RbSc<sub>5</sub>Te<sub>8</sub> (C2/m, no. 12) was studied in r2SCAN+rVV10, where its mean phonon frequency ⟨ω⟩ for Rb atoms equals 44 cm-1, its mean phonon frequency ⟨ω⟩ for Sc atoms equals 188 cm-1 and its mean phonon frequency ⟨ω⟩ for Te atoms equals 100 cm-1.